## TiSi2 [Cmcm], B on Si's site, the 4c Si site whose nearest neighbor is Si at 2.38 Å
RPBE results
remark: not checked against measurements
ΔEf relative to the most stable B site (Ti-rich limit set by E_f = 0 for a native defect): 0.00 eV
ΔEf relative to the most stable B site (Si-rich limit set by E_f = 0 for a native defect): 0.00 eV
defect formation energy relative to the lowest-energy B site, with chemical potentials halfway between their extremes: 0.00 eV